Within HISS, an arsenic dangling bond backed by two Ga atoms and one As atom, near an Al$_2$O$_3$/GaAs(001) (As-terminated) interface (1.2 Å into the GaAs from interface 1, the upper As-terminated (001) face of GaAs against Al2O3, total charge 0, reaction: As• + HF → As-F + H) (remark: one path at one site in one model; the dangling bond's spin starts on another atom; the released atom ends up bonded, not free; an end point may not be fully relaxed; more than one step, with one saddle converged; not checked against measurements) is found to have a transition-state energy relative to the isolated neutral dangling bond and gas-phase HF of 1.91 eV. Within r²SCAN, a Si dangling bond (backed by two Si and one Ge, a centre of the Pb family) near the interface of SiO$_2$ on Si$_{0.5}$Ge$_{0.5}$(001) pseudomorphic to Si (0.9 Å into the Si0.5Ge0.5 from interface 1, total charge 0, reaction: Si• + HF → Si-F + H) (remark: one path at one site in one model; the released atom ends up bonded, not free; an end point may not be fully relaxed; more than one step, with one saddle converged; not checked against measurements) is found to have a transition-state energy relative to the isolated neutral dangling bond and gas-phase HF of 1.00 eV.